First-principles data

Q: What does HSE give for Cs₂Po₂O₅ [Amm2]?
A: The calculated band gap is 2.1 eV.

Task: estimate the a calculation of effective masses (r2SCAN on HSE06's structure, without spin-orbit coupling) result for NaGe₂N₃ [Cmc2₁].
Answer: mean hole mass in r2SCAN 2.30 mₑ, density-of-states mass of the electrons 0.28 mₑ, electron mass in the lightest direction 0.26 mₑ, electron mass in the heaviest direction 0.31 mₑ, electrons' distance to the next band at their edge 1.97 eV and density-of-states mass of the holes 8.26 mₑ

Q: What does r2SCAN with spin-orbit coupling give for CsTlTe [P3m1]?
A: The share of the conduction edge's spins on one axis in r2SCAN is 50 %, the spin splitting at the conduction edge in r2SCAN is 428 meV, the spin splitting at the valence edge in r2SCAN is 252 meV, the Rashba coefficient of the conduction edge in r2SCAN is 2.14 eV Å and the valley splitting of the valence edge in r2SCAN is 252 meV.

Q: What does r²SCAN give for FeO₂ [Ima2]?
A: The hole mass in the heaviest direction is 5.611 mₑ and the holes' distance to the next band at their edge is 0.61 eV.